DFT results

Task: estimate the HSE06 (relaxed in HSE06) result for V_O in a-Sn-Zn-O (Sn:Zn = 2:1) (site-averaged value) (remark: a learned potential made the glass; probably too shallow; leaves out levels buried in the valence band, so may be too shallow; some of its traps are shallow in r2SCAN, and may ionise in a larger cell).
Answer: EKS − E_CBM for the filled defect level, q = 0 -1.13 eV

Task: estimate the HSE06 result for V_O in a-In-Sc-O (In:Sc = 5:1) (average of 3 O sites with 4 nearest-neighbor In) (remark: a learned potential made the glass; probably too shallow; leaves out levels buried in the valence band).
Answer: EKS − E_CBM for the filled defect level, q = 0 -1.09 eV